First-principles data

DFT (PBEsol) gives Ga₂SnTe₄ (C2/m, #12) an average distance from the Sn site to its 6 nearest neighbors of 3.041 Å.
DFT (r2SCAN) predicts that Sn₅S₄Te (C2/m, #12) has an average distance from the Sn site to its 6 nearest neighbors of 2.978 Å.
DFT (PBEsol) predicts that Mg₂Sn₄Te₂SSe₃ (Cm, #8) has an average distance from the Sn site to its 6 nearest neighbors of 3.028 Å.
r²SCAN+D3(BJ) gives Sn2S3Te (Pm) an average distance from the Sn site to its 6 nearest neighbors of 2.667 Å.